{"compound": "SiN/Ru(10-15) adsorption system", "method": "optB88-vdW//rev-vdW-DF2", "remark": "the same calculation in rev-vdW-DF2 missed its lab check", "formation energy (gas-phase references: NH3, SiH4, H2) [eV]": -1.80}
{"compound": "Mo(cyclo[CCHCHCHCH])(CO)2(NO)* on the Mo(110) surface", "method": "optB88-vdW//rev-vdW-DF2", "remark": "the same calculation in rev-vdW-DF2 missed its lab check; a ligand is bound by another atom than usual; some starts fell apart, so it may be short-lived", "formation energy relative to Mo(s), CH4(g), H2O(g), NH3(g) and H2(g) [eV]": 6.03}
{"compound": "CH3C(O)CHC(CH2)O/CoAl(110) with mixed Al/Co termination", "method": "RPBE//rev-vdW-DF2", "remark": "the same calculation in rev-vdW-DF2 missed its lab check", "formation energy (gas-phase references: CH4, H2O, H2) [eV]": 6.43}
{"compound": "CH2C(O)CH2O/Cu(111) adsorption system", "method": "optB88-vdW//rev-vdW-DF2", "remark": "the same calculation in rev-vdW-DF2 missed its lab check", "formation energy (gas-phase references: CH4, H2O, H2) [eV]": 3.85}
{"compound": "Al(C2H5)(EtCp) adsorbed on Al/Ni-terminated NiAl(110)", "method": "r2SCAN+rVV10//rev-vdW-DF2", "remark": "the same calculation in rev-vdW-DF2 missed its lab check", "E_form (ref. Al(s), CH4(g), H2(g)) [eV]": 7.83}
{"compound": "CH2C(O)CHC(CH)O on I-precovered Rh(111) (3.0 I/nm²)", "system": "in-plane cell area 1.01 nm²", "method": "optB88-vdW//rev-vdW-DF2", "remark": "the same calculation in rev-vdW-DF2 missed its lab check on clean surfaces", "formation energy (gas-phase references: CH4, H2O, H2) [eV]": 5.55, "shift in adsorption energy vs. the clean surface (positive if weaker) [eV]": 0.08}
{"compound": "interstitial F in amorphous In-Ga-Zn-O with an In:Ga:Zn atomic ratio of 2:2:1", "system": "site occupied as fluoride at defect charge -1, F lying 1.99 Å from one Zn and 2.20 and 2.41 Å from two In cations, electron chemical potential at the CBM, ½F2 reference state", "method": "HSE", "remark": "a learned potential made the glass; not checked against measurements; one site in one model", "E_f (q = -1) [eV]": -2.79}
{"compound": "Al(CH3CH(CH2)CH3)2Cp adsorbed on Al/Ir-terminated IrAl(110)", "method": "RPBE//rev-vdW-DF2", "remark": "the same calculation in rev-vdW-DF2 missed its lab check", "formation energy relative to gas-phase Al(CH3CH(CH2)CH3)2Cp [eV]": -0.76, "E_form (ref. Al(s), CH4(g), H2(g)) [eV]": 12.10}
{"compound": "CH3CH adsorbed on Si-terminated NiSi2(111)", "method": "rev-vdW-DF2", "remark": "this method missed its lab check", "ΔE_form (ref. CH4(g) and H2(g)) [eV]": 1.68}
{"compound": "atomic Si adsorbed on Si-terminated C54-TiSi2(111)", "method": "r2SCAN+rVV10//rev-vdW-DF2", "remark": "the same calculation in rev-vdW-DF2 missed its lab check; the surface itself rearranges", "ΔE_form (ref. SiH4(g) and H2(g)) [eV]": 0.12}
{"compound": "Ni(NO) adsorbed on Ni/Si-terminated NiSi(111)", "method": "RPBE//rev-vdW-DF2", "remark": "the same calculation in rev-vdW-DF2 missed its lab check; some starts fell apart, so it may be short-lived", "E_form using solid Ni and NH3, H2O and H2 gases as references [eV]": 1.79}
{"compound": "V_O filled by one H in amorphous In-Ga-O, In:Ga = 2:1", "system": "averaged over sites, Fermi level at EC, chemical potentials from ½O2 and ½H2", "method": "HSE", "remark": "a learned potential made the glass; not checked against measurements; some of its traps are shallow in r2SCAN, and may ionise in a larger cell", "E_f (q = -1) [eV]": 5.08}